Calculated properties

OsCs2P2 in Ibam was studied in r²SCAN+rVV10, where its ε1 at 633 nm equals 7.1 and its imaginary dielectric function ε2(633 nm) equals 1.8.
AuPt9Sc2 in P4/mmm was studied in DFT (r2SCAN), where its ε1 at 633 nm equals 7.2 and its imaginary dielectric function ε2(633 nm) equals 31.
Within DFT (r2SCAN), Al2Zn2AgCa in P-3m1 is found to have an ε1 at 633 nm of -6.8 and an imaginary dielectric function ε2(633 nm) of 28.
Within DFT (r2SCAN), ZnRh4Zr5 in P4/mmm is found to have an ε1 at 633 nm of -6.0 and an imaginary dielectric function ε2(633 nm) of 16.
Within DFT (r2SCAN), Sr2Rh4Sn3Bi in P-4m2 is found to have an ε1 at 633 nm of -5.6 and an imaginary dielectric function ε2(633 nm) of 11.
Zn2PdLa8 in C2/m was studied in DFT (r2SCAN), where its ε1 at 633 nm equals -12 and its imaginary dielectric function ε2(633 nm) equals 24.
CaMg2Ag2Sn2 in R-3m was studied in DFT (r2SCAN), where its ε1 at 633 nm equals 8.7 and its imaginary dielectric function ε2(633 nm) equals 21.
CuPd4Y2P3 in P-4m2 was studied in DFT (r2SCAN), where its ε1 at 633 nm equals -1.4 and its imaginary dielectric function ε2(633 nm) equals 15.
Within DFT (r2SCAN), AgPdRh2Sc4 in R-3m is found to have an ε1 at 633 nm of -4.5 and an imaginary dielectric function ε2(633 nm) of 9.6.
Within DFT (r2SCAN), SnRhTcTi in F-43m is found to have an ε1 at 633 nm of 24 and an imaginary dielectric function ε2(633 nm) of 30.
Within DFT (r2SCAN), Cu4Se3 in Fd-3m is found to have an ε1 at 633 nm of 2.4 and an imaginary dielectric function ε2(633 nm) of 0.90.
Within r²SCAN+rVV10, SnTaS3 in Pnma is found to have an ε1 at 633 nm of 2.7 and an imaginary dielectric function ε2(633 nm) of 12.